First-principles data

Calculations on rhombohedral GaBiTe2 (space group R-3m) with r2SCAN+rVV10 yield an incompressibility of 39 GPa.

Calculations on Y3Ni3Zn (space group Cmcm) with r2SCAN meta-GGA yield a formation energy per atom of -0.41 eV atom⁻¹.

Calculations on VFeCoZn (space group F-43m) with r2SCAN meta-GGA yield a formation energy per atom of -0.06 eV atom⁻¹.

Calculations on monoclinic CuAs2 (space group P21/c) with r2SCAN meta-GGA yield a shortest Cu–As distance of 2.39 Å.

With r2SCAN meta-GGA, we obtain for orthorhombic Zn2Cu3Y (space group Cmmm) an Im ε_inter at ħω = 0.5 eV of 99, an Im ε_inter at ħω = 0.75 eV of 49, an Im ε_inter at ħω = 1 eV of 26, an Im ε_inter at ħω = 1.25 eV of 22, an Im ε_inter at ħω = 1.5 eV of 16 and an Im ε_inter at ħω = 2 eV of 6.8.

Calculations on Hf2Co2Ga (space group Immm) with r2SCAN meta-GGA yield a net magnetization of 0.23 T and a DOS spin polarization at E_F of 26 %.

With r2SCAN meta-GGA, we obtain for tetragonal AuPdNiSc (space group I-4m2) a 5d orbital population per Au atom (occupied states) of 9.6 and an occupied Au 5d band centre relative to E_F of -5.03 eV.

With r2SCAN+rVV10, we obtain for orthorhombic AlNaCs2As2 (space group Ibam) a 5p orbital population per Cs atom (occupied states) of 5.9, a DOS-weighted average of E − E_VBM over occupied Cs 5p states of -9.53 eV, a 3p orbital population per Al atom (occupied states) of 1.9, a 4s orbital population per As atom (occupied states) of 1.6, a DOS-weighted average of E − E_VBM over occupied As 4s states of -9.59 eV and a 4p orbital population per As atom (occupied states) of 4.4.

Calculations on monoclinic praseodymium metaborate (PrB3O6) (space group C2/c) with r2SCAN shifted to the HSE06 gap yield a static index of refraction (electronic only) of 1.73, a high-frequency dielectric constant of 3.01, an index of refraction at 589 nm of 1.75, a birefringence Δn at long wavelengths of 0.074, a birefringence value (Δn) at λ = 589 nm of 0.077 and a constringence of 69.

With r2SCAN meta-GGA, we obtain for monoclinic AuAgCu2Pd (space group C2/m) a calculated VBM–CBM gap of 0.00 eV.

Calculations on rhombohedral InAuS2 (space group R-3m) with r2SCAN meta-GGA yield an avg. Bader vol. (Au) of 30.5 Å^3, an avg. Bader vol. (In) of 15.2 Å^3 and an avg. Bader vol. (S) of 24.8 Å^3.

With r2SCAN meta-GGA, we obtain for tetragonal InCaN (space group P4/nmm) an incompressibility of 77 GPa.